Calculated properties

* trigonal CdCo7O8 in #156: MACE-MPA-0 (machine-learned potential) (remark: not the ground state) elastic modulus C44 33.17 GPa, Poisson's ratio (Voigt–Reuss–Hill average) 0.377, vL (polycrystal) 6.178 km/s, shear sound speed (polycrystalline) 2.747 km/s, ΘD (elastic) 393.7 K
* tetragonal NiGe2SeTe2 in #139: PET-OMat-S (machine-learned potential) (remark: not the ground state) elastic modulus C44 18.27 GPa, Poisson's ratio (Voigt–Reuss–Hill average) 0.243, vL (polycrystal) 3.636 km/s, shear sound speed (polycrystalline) 2.119 km/s, ΘD (elastic) 245.5 K
* tetragonal Hg2GePbP4 in #82: SevenNet-0 (machine-learned potential) elastic modulus C44 18.25 GPa, Poisson's ratio (Voigt–Reuss–Hill average) 0.373, vL (polycrystal) 3.417 km/s, shear sound speed (polycrystalline) 1.536 km/s, ΘD (elastic) 174.2 K
* tetragonal Li3In in #139: PET-OMat-S (machine-learned potential) elastic modulus C44 23.86 GPa, Poisson's ratio (Voigt–Reuss–Hill average) 0.255, vL (polycrystal) 3.751 km/s, shear sound speed (polycrystalline) 2.150 km/s, ΘD (elastic) 270.1 K
* rhombohedral YInCO in #166: SevenNet-0 (machine-learned potential) elastic modulus C44 25.51 GPa, Poisson's ratio (Voigt–Reuss–Hill average) 0.330, vL (polycrystal) 5.452 km/s, shear sound speed (polycrystalline) 2.748 km/s, ΘD (elastic) 364.0 K
* hexagonal Sc2InTe in #194: PET-OMat-S (machine-learned potential) elastic modulus C44 45.58 GPa, Poisson's ratio (Voigt–Reuss–Hill average) 0.343, vL (polycrystal) 4.095 km/s, shear sound speed (polycrystalline) 2.001 km/s, ΘD (elastic) 226.8 K
* rhombohedral CuSiAsS in #160: MACE-MPA-0+D3(BJ) (machine-learned potential) elastic modulus C44 27.63 GPa, Poisson's ratio (Voigt–Reuss–Hill average) 0.335, vL (polycrystal) 5.375 km/s, shear sound speed (polycrystalline) 2.679 km/s, ΘD (elastic) 337.7 K
* SnGeTe4 in P-42c: MACE-MPA-0 (machine-learned potential) elastic modulus C44 11.63 GPa, Poisson's ratio (Voigt–Reuss–Hill average) 0.324, vL (polycrystal) 2.187 km/s, shear sound speed (polycrystalline) 1.115 km/s, ΘD (elastic) 111.6 K
* tetragonal Pd6InSb in #123: PET-OMAD-S (machine-learned potential) elastic modulus C44 71.91 GPa, Poisson's ratio (Voigt–Reuss–Hill average) 0.339, vL (polycrystal) 4.608 km/s, shear sound speed (polycrystalline) 2.277 km/s, ΘD (elastic) 304.0 K
* Fe3Al2Ga in P-3m1: PET-OMat-S (machine-learned potential) elastic modulus C44 60.88 GPa, Poisson's ratio (Voigt–Reuss–Hill average) 0.315, vL (polycrystal) 6.226 km/s, shear sound speed (polycrystalline) 3.235 km/s, ΘD (elastic) 471.4 K
* Nb2Co8NiTi in P3m1: SevenNet-0 (machine-learned potential) elastic modulus C44 31.75 GPa, Poisson's ratio (Voigt–Reuss–Hill average) 0.391, vL (polycrystal) 5.447 km/s, shear sound speed (polycrystalline) 2.307 km/s, ΘD (elastic) 336.6 K
* GeGaBiSe in P3m1: PET-OMat-S+D3(BJ) (machine-learned potential) elastic modulus C44 15.29 GPa, Poisson's ratio (Voigt–Reuss–Hill average) 0.273